Relaxed structures from a DFT study of SiH3(NMe2) adsorbed on bare Ge(111), with adatoms and rest atoms (2×2)

They can include metastable forms and reference structures, such as a clean host or a free molecule. Learned potentials proposed many of the starting structures, and made any amorphous part.

A slab (C2Ge75H21NSi), relaxed in r2SCAN+rVV10 with the first 36 atoms held:
100
Lattice="13.8561 0 0 -6.928 11.9997 0 0 0 31" pbc="T T F"
H 0.021 0.011 5.003
H 6.934 0.01 5
H 3.463 1.998 5.003
H 10.391 2.024 5.003
H 0.006 4.01 5
H 6.949 4.011 5.003
H 3.463 6.024 5.003
H 10.391 5.998 5.003
H 0.021 8.011 5.003
H 6.934 8.01 5
H -3.465 10.024 5.003
H 3.463 9.998 5.003
Ge 0 0 6.544
Ge 6.928 0 6.544
Ge 3.464 2 6.544
Ge 10.392 2 6.544
Ge 0 4 6.544
Ge 6.928 4 6.544
Ge -3.464 6 6.544
Ge 3.464 6 6.544
Ge 0 8 6.544
Ge 6.928 8 6.544
Ge -3.464 10 6.544
Ge 3.464 10 6.544
Ge 4.619 0 7.36
Ge 11.547 0 7.36
Ge 1.155 2 7.36
Ge 8.083 2 7.36
Ge -2.309 4 7.36
Ge 4.619 4 7.36
Ge 1.155 6 7.36
Ge 8.083 6 7.36
Ge -2.309 8 7.36
Ge 4.619 8 7.36
Ge -5.773 10 7.36
Ge 1.155 10 7.36
Ge 4.693 0.006 9.782
Ge 11.55 0.005 9.842
Ge 8.042 1.937 9.799
Ge 1.121 2.068 9.781
Ge -2.226 4.002 9.8
Ge 4.621 4.005 9.841
Ge 1.12 5.933 9.799
Ge 8.049 6.077 9.8
Ge -2.307 8.006 9.842
Ge 4.702 8.01 9.8
Ge 8.049 9.942 9.783
Ge 1.114 10.073 9.799
Ge 2.311 0.005 10.224
Ge 9.239 4.003 10.242
Ge 2.311 8.003 10.241
Ge 9.256 0.004 10.732
Ge 5.761 2.014 10.732
Ge 12.703 1.987 10.733
Ge 2.328 3.996 10.732
Ge -1.161 6.018 10.732
Ge 5.768 5.991 10.73
Ge -4.6 8.012 10.734
Ge -1.167 9.995 10.732
Ge 5.775 10.022 10.734
Ge 2.316 0.012 12.558
Ge 9.247 4.019 12.63
Ge 2.319 8.018 12.629
Ge 9.078 0.013 13.237
Ge 5.855 1.864 13.237
Ge -1.062 2.144 13.238
Ge 2.15 4.003 13.238
Ge -1.065 5.868 13.237
Ge 5.858 6.149 13.235
Ge 9.079 8.023 13.239
Ge 5.87 9.874 13.239
Ge -1.079 10.153 13.236
Ge 0.151 0.008 13.773
Ge 3.398 1.885 13.772
Ge 10.349 2.099 13.776
Ge 7.033 4.004 13.776
Ge 10.345 5.929 13.781
Ge 3.413 6.094 13.775
Ge 0.105 8.012 13.776
Ge 3.424 9.924 13.781
Ge -3.534 10.136 13.774
Ge 6.93 0.006 14.481
Ge 0.003 4.006 14.483
Ge 6.93 8.006 14.481
Ge 2.313 0.005 15.225
Ge 9.241 4.008 15.208
Ge 2.312 8.007 15.207
H 4.323 0.864 17.345
H 2.257 2.138 17.408
N 2.391 0.037 17.51
H -4.698 9.42 17.452
H 7.058 10.708 17.512
H -2.645 11.103 17.487
H 0.706 1.306 17.591
C 3.827 0.028 17.843
C 1.751 1.305 17.904
Si -5.418 10.576 18.02
H 3.979 0.116 18.924
H 1.807 1.451 18.988
H -5.408 10.524 19.505

A slab (C2Ge75H21NSi), relaxed in r2SCAN+rVV10 with the first 36 atoms held:
100
Lattice="13.8561 0 0 -6.928 11.9997 0 0 0 31" pbc="T T F"
H 0.021 0.011 5.003
H 6.934 0.01 5
H 3.463 1.998 5.003
H 10.391 2.024 5.003
H 0.006 4.01 5
H 6.949 4.011 5.003
H 3.463 6.024 5.003
H 10.391 5.998 5.003
H 0.021 8.011 5.003
H 6.934 8.01 5
H -3.465 10.024 5.003
H 3.463 9.998 5.003
Ge 0 0 6.544
Ge 6.928 0 6.544
Ge 3.464 2 6.544
Ge 10.392 2 6.544
Ge 0 4 6.544
Ge 6.928 4 6.544
Ge -3.464 6 6.544
Ge 3.464 6 6.544
Ge 0 8 6.544
Ge 6.928 8 6.544
Ge -3.464 10 6.544
Ge 3.464 10 6.544
Ge 4.619 0 7.36
Ge 11.547 0 7.36
Ge 1.155 2 7.36
Ge 8.083 2 7.36
Ge -2.309 4 7.36
Ge 4.619 4 7.36
Ge 1.155 6 7.36
Ge 8.083 6 7.36
Ge -2.309 8 7.36
Ge 4.619 8 7.36
Ge -5.773 10 7.36
Ge 1.155 10 7.36
Ge 4.703 0 9.799
Ge 11.55 0.005 9.841
Ge 8.049 1.931 9.799
Ge 1.122 2.077 9.8
Ge -2.226 4.01 9.799
Ge 4.622 4.005 9.841
Ge 1.122 5.942 9.783
Ge 8.042 6.072 9.799
Ge -2.305 8.005 9.842
Ge 4.693 8.005 9.782
Ge 8.041 9.935 9.799
Ge 1.123 10.067 9.782
Ge 2.311 0.002 10.24
Ge 9.239 4.002 10.24
Ge 2.312 8.003 10.226
Ge 5.768 2.017 10.731
Ge 12.697 1.991 10.731
Ge 2.329 4.012 10.734
Ge -1.153 6.022 10.733
Ge 5.761 5.994 10.732
Ge -4.6 8.003 10.731
Ge -1.152 9.986 10.734
Ge 5.761 10.014 10.732
Ge 2.328 11.995 10.733
Ge 2.321 0.02 12.629
Ge 9.249 4.019 12.629
Ge 2.317 8.015 12.562
Ge 9.08 0.001 13.238
Ge 5.865 1.867 13.235
Ge -1.068 2.148 13.236
Ge 2.152 4.021 13.239
Ge -1.056 5.873 13.238
Ge 5.851 6.152 13.237
Ge 9.079 8.012 13.236
Ge 5.855 9.864 13.236
Ge -1.06 10.141 13.239
Ge 0.107 0.004 13.774
Ge 3.42 1.928 13.78
Ge 10.343 2.094 13.774
Ge 7.035 4.011 13.774
Ge 10.354 5.925 13.78
Ge 3.395 6.135 13.776
Ge 0.152 8.006 13.776
Ge 3.4 9.886 13.777
Ge -3.506 10.098 13.775
Ge 6.933 0.005 14.482
Ge 0.004 4.006 14.481
Ge 6.931 8.006 14.48
Ge 2.314 0.006 15.207
Ge 9.242 4.006 15.207
Ge 2.316 8.009 15.23
H 2.202 5.81 17.338
H 4.285 7.048 17.345
H 0.663 6.658 17.527
N 2.368 7.902 17.517
H 0.129 9.27 17.53
H 4.276 8.803 17.553
H 2.25 10.521 17.552
C 1.702 6.631 17.856
C 3.799 7.875 17.868
Si 1.502 9.357 18.065
H 1.738 6.446 18.934
H 3.936 7.743 18.946
H 1.486 9.359 19.551

A slab (C2Ge75H21NSi), relaxed in r2SCAN+rVV10 with the first 36 atoms held:
100
Lattice="13.8561 0 0 -6.928 11.9997 0 0 0 31" pbc="T T F"
H 0.021 0.011 5.003
H 6.934 0.01 5
H 3.463 1.998 5.003
H 10.391 2.024 5.003
H 0.006 4.01 5
H 6.949 4.011 5.003
H 3.463 6.024 5.003
H 10.391 5.998 5.003
H 0.021 8.011 5.003
H 6.934 8.01 5
H -3.465 10.024 5.003
H 3.463 9.998 5.003
Ge 0 0 6.544
Ge 6.928 0 6.544
Ge 3.464 2 6.544
Ge 10.392 2 6.544
Ge 0 4 6.544
Ge 6.928 4 6.544
Ge -3.464 6 6.544
Ge 3.464 6 6.544
Ge 0 8 6.544
Ge 6.928 8 6.544
Ge -3.464 10 6.544
Ge 3.464 10 6.544
Ge 4.619 0 7.36
Ge 11.547 0 7.36
Ge 1.155 2 7.36
Ge 8.083 2 7.36
Ge -2.309 4 7.36
Ge 4.619 4 7.36
Ge 1.155 6 7.36
Ge 8.083 6 7.36
Ge -2.309 8 7.36
Ge 4.619 8 7.36
Ge -5.773 10 7.36
Ge 1.155 10 7.36
Ge 4.703 0.001 9.799
Ge 11.551 0.005 9.841
Ge 8.049 1.931 9.799
Ge 1.123 2.077 9.8
Ge -2.225 4.01 9.8
Ge 4.622 4.005 9.842
Ge 1.122 5.942 9.783
Ge 8.042 6.072 9.799
Ge -2.305 8.005 9.842
Ge 4.693 8.005 9.782
Ge 8.042 9.936 9.799
Ge 1.123 10.067 9.782
Ge 2.311 0.002 10.24
Ge 9.239 4.002 10.24
Ge 2.311 8.003 10.227
Ge 5.768 2.017 10.732
Ge 12.697 1.991 10.731
Ge 2.329 4.012 10.736
Ge -1.152 6.022 10.735
Ge 5.762 5.994 10.732
Ge -4.599 8.003 10.731
Ge -1.152 9.986 10.733
Ge 5.761 10.014 10.731
Ge 2.329 11.995 10.733
Ge 2.322 0.021 12.629
Ge 9.25 4.019 12.629
Ge 2.32 8.012 12.563
Ge 9.082 0.001 13.238
Ge 5.866 1.868 13.236
Ge -1.067 2.15 13.236
Ge 2.154 4.024 13.241
Ge -1.056 5.873 13.24
Ge 5.852 6.152 13.236
Ge 9.081 8.013 13.235
Ge 5.857 9.864 13.235
Ge -1.06 10.143 13.238
Ge 0.107 0.004 13.774
Ge 3.42 1.93 13.781
Ge 10.344 2.094 13.774
Ge 7.036 4.012 13.774
Ge 10.354 5.925 13.781
Ge 3.398 6.136 13.78
Ge 0.152 8.008 13.773
Ge 3.402 9.884 13.779
Ge -3.506 10.099 13.775
Ge 6.934 0.005 14.481
Ge 0.006 4.007 14.484
Ge 6.933 8.006 14.478
Ge 2.315 0.007 15.207
Ge 9.242 4.007 15.207
Ge 2.323 8.008 15.23
H 4.434 8.867 17.244
H 4.376 7.11 17.421
H 2.397 10.173 17.378
H 2.295 5.459 17.51
N 2.5 8.074 17.515
H 0.222 6.782 17.639
H 0.843 9.374 17.65
C 3.95 8.047 17.781
C 1.901 9.36 17.914
Si 1.621 6.638 18.088
H 4.154 8.153 18.851
H 2.009 9.526 18.991
H 1.692 6.607 19.573

A slab (C2Ge75H21NSi), relaxed in r2SCAN+rVV10 with the first 36 atoms held:
100
Lattice="13.8561 0 0 -6.928 11.9997 0 0 0 31" pbc="T T F"
H 0.021 0.011 5.003
H 6.934 0.01 5
H 3.463 1.998 5.003
H 10.391 2.024 5.003
H 0.006 4.01 5
H 6.949 4.011 5.003
H 3.463 6.024 5.003
H 10.391 5.998 5.003
H 0.021 8.011 5.003
H 6.934 8.01 5
H -3.465 10.024 5.003
H 3.463 9.998 5.003
Ge 0 0 6.544
Ge 6.928 0 6.544
Ge 3.464 2 6.544
Ge 10.392 2 6.544
Ge 0 4 6.544
Ge 6.928 4 6.544
Ge -3.464 6 6.544
Ge 3.464 6 6.544
Ge 0 8 6.544
Ge 6.928 8 6.544
Ge -3.464 10 6.544
Ge 3.464 10 6.544
Ge 4.619 0 7.36
Ge 11.547 0 7.36
Ge 1.155 2 7.36
Ge 8.083 2 7.36
Ge -2.309 4 7.36
Ge 4.619 4 7.36
Ge 1.155 6 7.36
Ge 8.083 6 7.36
Ge -2.309 8 7.36
Ge 4.619 8 7.36
Ge -5.773 10 7.36
Ge 1.155 10 7.36
Ge 4.7 0.004 9.796
Ge 11.551 0.006 9.837
Ge 8.044 1.934 9.793
Ge 1.119 2.074 9.795
Ge -2.228 4.007 9.795
Ge 4.622 4.007 9.837
Ge 1.118 5.935 9.795
Ge 8.047 6.074 9.795
Ge -2.305 8.009 9.841
Ge 4.701 8.006 9.795
Ge 8.045 9.936 9.795
Ge 1.118 10.072 9.796
Ge 2.309 0.003 10.237
Ge 9.238 4.001 10.232
Ge 2.312 8.002 10.237
Ge 9.258 0.003 10.727
Ge 5.765 2.02 10.726
Ge 12.696 1.991 10.728
Ge 2.329 4.004 10.73
Ge -1.161 6.021 10.73
Ge 5.768 5.991 10.728
Ge -4.598 8.005 10.731
Ge -1.159 9.992 10.739
Ge 5.767 10.019 10.73
Ge 2.324 0.013 12.62
Ge 9.246 4.017 12.615
Ge 2.311 8.02 12.62
Ge 9.076 0.015 13.226
Ge 5.865 1.869 13.225
Ge -1.067 2.154 13.23
Ge 2.149 4.013 13.231
Ge -1.062 5.871 13.231
Ge 5.861 6.154 13.229
Ge 9.078 8.017 13.232
Ge 5.863 9.868 13.231
Ge -1.066 10.155 13.245
Ge 0.109 0.01 13.765
Ge 3.421 1.923 13.769
Ge 10.345 2.099 13.765
Ge 7.035 4.01 13.765
Ge 10.347 5.924 13.753
Ge 3.416 6.101 13.765
Ge 0.104 8.012 13.779
Ge 3.417 9.925 13.769
Ge -3.507 10.096 13.779
Ge 6.938 0.02 14.485
Ge 0.004 4.008 14.482
Ge 6.931 8.008 14.482
Ge 2.313 0.007 15.2
Ge 9.241 4.008 15.195
Ge 2.312 8.008 15.201
H -2.009 6.137 16.428
H -4.13 7.363 16.436
H -0.527 6.96 16.926
N -2.25 8.165 16.924
H -4.154 9.057 16.936
H -0.04 9.533 16.981
H -2.161 10.764 16.993
C -1.598 6.879 17.122
C -3.688 8.088 17.129
Si -1.431 9.574 17.495
H -1.735 6.489 18.142
H -3.954 7.773 18.15
H -1.367 9.672 18.986

A slab (C2Ge75H21NSi), relaxed in r2SCAN+rVV10 with the first 36 atoms held:
100
Lattice="13.8561 0 0 -6.928 11.9997 0 0 0 31" pbc="T T F"
H 0.021 0.011 5.003
H 6.934 0.01 5
H 3.463 1.998 5.003
H 10.391 2.024 5.003
H 0.006 4.01 5
H 6.949 4.011 5.003
H 3.463 6.024 5.003
H 10.391 5.998 5.003
H 0.021 8.011 5.003
H 6.934 8.01 5
H -3.465 10.024 5.003
H 3.463 9.998 5.003
Ge 0 0 6.544
Ge 6.928 0 6.544
Ge 3.464 2 6.544
Ge 10.392 2 6.544
Ge 0 4 6.544
Ge 6.928 4 6.544
Ge -3.464 6 6.544
Ge 3.464 6 6.544
Ge 0 8 6.544
Ge 6.928 8 6.544
Ge -3.464 10 6.544
Ge 3.464 10 6.544
Ge 4.619 0 7.36
Ge 11.547 0 7.36
Ge 1.155 2 7.36
Ge 8.083 2 7.36
Ge -2.309 4 7.36
Ge 4.619 4 7.36
Ge 1.155 6 7.36
Ge 8.083 6 7.36
Ge -2.309 8 7.36
Ge 4.619 8 7.36
Ge -5.773 10 7.36
Ge 1.155 10 7.36
Ge 4.626 0.006 9.796
Ge 11.559 0.006 9.842
Ge 8.077 1.938 9.774
Ge 1.137 2.035 9.812
Ge -2.219 4.005 9.789
Ge 4.611 4.023 9.826
Ge 1.129 5.919 9.806
Ge 8.059 6.091 9.807
Ge -2.317 7.99 9.827
Ge 4.709 8.008 9.79
Ge 8.063 9.975 9.813
Ge 1.149 10.072 9.774
Ge 9.251 4.011 10.225
Ge 2.322 7.994 10.225
Ge 2.289 0.004 10.511
Ge 5.785 2.017 10.588
Ge -1.142 9.993 10.59
Ge 9.254 0.004 10.742
Ge 12.696 2 10.719
Ge -1.157 6.017 10.729
Ge 5.773 5.994 10.727
Ge 5.768 10.01 10.72
Ge 2.33 3.977 10.767
Ge -4.598 8.033 10.77
Ge 9.228 4.062 12.613
Ge 2.3 7.978 12.614
Ge 2.169 0.013 12.926
Ge 5.844 1.992 13.029
Ge -1.09 10.03 13.032
Ge -1.111 2.106 13.202
Ge -1.065 5.836 13.234
Ge 5.859 6.184 13.233
Ge 5.816 9.913 13.204
Ge 9.122 0.014 13.276
Ge 2.157 4.014 13.302
Ge 9.085 8.01 13.307
Ge 7.037 4.048 13.745
Ge 0.108 7.973 13.747
Ge 3.506 1.937 13.781
Ge 10.323 2.14 13.769
Ge 10.349 5.915 13.789
Ge 3.416 6.11 13.782
Ge 3.396 9.884 13.778
Ge -3.426 10.086 13.789
Ge 13.75 0.008 14.041
Ge 6.776 0.01 14.129
Ge -0.038 3.957 14.483
Ge 6.887 8.058 14.485
Ge 9.223 3.997 15.205
Ge 2.293 8.019 15.206
Ge 4.217 0.014 15.354
H 1.566 1.424 15.75
H -5.359 10.613 15.772
Si 1.251 0.022 16.198
N 3.035 0.031 17.05
H 3.08 2.128 17.216
H -3.85 9.938 17.263
H 0.392 0.03 17.413
C 3.281 1.252 17.834
C -3.65 10.828 17.861
H 4.316 1.292 18.184
H -2.616 10.795 18.216
H 2.616 1.275 18.702
H -4.318 10.825 18.728
